## FeGe2 (I4/mcm), Sn substituting for Ge, 1 in 16
DFT (PBEsol) results
substitution energy: 0.46 eV